- BiSbTe3 in P2/m, interstitial Pd, an ordered alloy, in the growth that favours it most, with chemical potentials relative to the elements of -0.87 eV for Pd: r2SCAN+rVV10 with HSE06 band edges (remark: an unsure finite-size correction; a lower state may be missing; not checked against measurements) formation energy with Fermi level at valence band top (charge +2) 1.50 eV, formation energy with Fermi level at valence band top (charge 0) 1.09 eV, formation energy with Fermi level in mid gap 1.09 eV
- HfZrO$_{4}$ in Cmmm, W atom occupying a Hf lattice site (W$_\text{Hf}$), growth conditions chosen to minimise the dopant's formation energy, chemical potentials of 0 eV (W) and -5.11 eV (Hf) referenced to the elements: r2SCAN with HSE06 band edges (remark: the host itself is unstable; the chemical potentials are unsure; not checked against measurements) formation energy with Fermi level at valence band top (charge -2) 9.87 eV, formation energy with Fermi level at valence band top (charge -3) 14.96 eV
- zircon (ZrSiO$_{4}$), Ta atom occupying a Si lattice site (Ta$_\text{Si}$), growth conditions chosen to minimise the dopant's formation energy, chemical potentials of -0.46 eV (Ta) and -1.02 eV (Si) referenced to the elements: r2SCAN with HSE06 band edges (remark: not converged with the cell's size; the defect may not keep this charge in a larger cell; an unsure finite-size correction; not checked against measurements) formation energy with Fermi level at valence band top (charge -4) 27.30 eV, formation energy with Fermi level at valence band top (charge -5) 34.05 eV
- orthorhombic Sb$_{2}$Se$_{3}$ in Pnma, Ca atom occupying a Sb lattice site (Ca$_\text{Sb}$), 4c site, 6 Se neighbors, mean distance 2.95 Å, chemical potentials giving the lowest formation energy: Δμ(Ca) = -4.64 eV, Δμ(Sb) = -0.71 eV (elemental references): r2SCAN+rVV10 with HSE06 band edges (remark: not checked against measurements) formation energy with Fermi level at valence band top (charge +1) 0.30 eV, formation energy with Fermi level at valence band top (charge 0) 0.93 eV, formation energy with Fermi level at valence band top (charge -1) 0.93 eV, formation energy with Fermi level in mid gap 0.23 eV
- monoclinic Al$_{7}$BN$_{8}$ in Cm, Cr atom occupying a B lattice site (Cr$_\text{B}$), ordered phase of the alloy, optimal growth conditions for incorporation, chemical potentials of -0.72 eV (Cr) and -1.72 eV (B) relative to their elemental references: r2SCAN with HSE06 band edges (remark: the host itself is unstable; the chemical potentials are unsure; an unsure finite-size correction; not checked against measurements) formation energy with Fermi level at valence band top (charge +3) -3.74 eV
- tetragonal MgZnSe$_{2}$ in P$\bar{4}$m2, Gd atom occupying a Mg lattice site (Gd$_\text{Mg}$), ordered alloy, Gd and Mg chemical potentials of 0 and 0 eV, respectively, referenced to the pure elements: r2SCAN+rVV10 with HSE06 band edges + a hydrogenic model with r2SCAN's band mass (remark: the guest's 4f shell is frozen; not checked against measurements) formation energy with Fermi level at valence band top (charge 0) 0.61 eV
- zinc blende ZnS, N at an interstitial site (N$_\text{i}$), under the most favourable growth conditions for the dopant, Δμ_N = -1.03 eV relative to the elemental phase: r2SCAN with HSE06 band edges (remark: a lower state may be missing; not checked against measurements) formation energy with Fermi level at valence band top (charge +1) 3.57 eV, formation energy with Fermi level at valence band top (charge 0) 4.77 eV, formation energy with Fermi level at valence band top (charge -1) 7.15 eV, formation energy with Fermi level at valence band top (charge -2) 11.02 eV, formation energy with Fermi level in mid gap 4.77 eV
- MgZnO2 in Pmc21, B on O's site, an ordered alloy, on the 2a site with 2 Mg + 2 Zn neighbours at a mean 1.98 Å, with the pure elements as reservoirs: HSE06 hybrid DFT (remark: an unsure finite-size correction; not checked against measurements) formation energy with Fermi level at valence band top (charge +5) -4.43 eV